Computed values

At the GGA-PBE level, Ba₃ZrSn₂O₉ (No. 65) (ε_biax = -2.25% in the (001) plane) shows a distance from Ba to its farthest first-shell neighbor of 2.975 Å and a strain along the (001) plane normal of 1.462 %. At the GGA-PBEsol level, orthorhombic perovskite BaTiO₃ shows a distance from Ba to its farthest first-shell neighbor of 2.918 Å.